Simulation summary

Formula  Space group  Case  Functional  Remark  Result
gas-phase reaction TaCl3 → TaCl2 + Cl  -  -  RPBE//PBE0-D3(BJ)  a ground state's spin is unsure  ΔH_rxn at 298 K 444.2 kJ mol⁻¹
free pair of neutral tellurium and thallium atoms  -  head-on approach along the lowest potential curve found, at the stated c.m. energy  scalar-relativistic r²SCAN  not checked against measurements  distance of closest approach r_0 at E = 300 eV 1.043 Å; distance of closest approach r_0 at E = 1000 eV 0.781 Å; distance of closest approach r_0 at E = 3000 eV 0.574 Å
CoSi2  Fm-3m, no. 225  titanium impurity atoms dissolved, element-rich limits at μ_i = μ_i(pure element) or where a vacancy formation energy reaches zero, other compounds neglected  optB86b-vdW on r²SCAN geometries  not checked against measurements  activation energy for interstitial diffusion at equilibrium under Co-rich conditions, referenced to the most stable site 3.06 eV; activation energy for interstitial diffusion at equilibrium under Si-rich conditions, referenced to the most stable site 3.06 eV
gaseous BH3(NMe3)  -  name: trihydrido(trimethylamine)boron  CCSD(T)//ωB97X-D3(BJ)  not checked against measurements  ionisation energy (vertical) 10.38 eV; adiabatic IE 8.84 eV
OH-terminated amorphous HfO2 (6.7 OH nm⁻²)  -  reaction OH* + FC6H4NH2 → C6H5FN* + H2O, in-plane cell area 1.19 nm²  r²SCAN+rVV10  one patch of a glass that a learned potential made  length of the new Hf-N bond in the product 2.13 Å
an adatom of Sn on free-standing monolayer SnO  -  -  r²SCAN+rVV10  such values missed their lab check  double donor level (1+/2+) above E_v -0.19 eV; double donor level (1+/2+) below E_c 3.61 eV; ε(+2/+1) vs. vacuum -6.04 eV; donor level (0/1+) above E_v 1.53 eV; donor level (0/1+) below E_c 1.89 eV; ε(+1/0) vs. vacuum -4.32 eV
Pt_2 adsorbed on O-for-N substituted TiN(111) (the next N layer fully replaced by O)  -  putative global minimum, unreacted with the surface  GGA-PBEsol  the same calculation in r2SCAN+rVV10 missed its lab check; rests on an intact structure that is metastable against reacting with the surface; an idealized termination  cluster binding energy per atom vs. separated adatoms on the surface (positive = bound) 0.86 eV; reaction energy for cluster(N) → cluster(N−1) + isolated adatom, all adsorbed 1.71 eV; formation energy per atom with respect to bulk metal 3.53 eV
ZrCp(NMe2)3 adsorbed on bare Ge(100), with buckled dimers (p(2×2))  -  intact molecule, surface coverage 0.78 nm^-2  RPBE-D3//r²SCAN+rVV10  the same calculation in r2SCAN+rVV10 missed its lab check  energy of adsorption, negative when adsorption is favorable -1.33 eV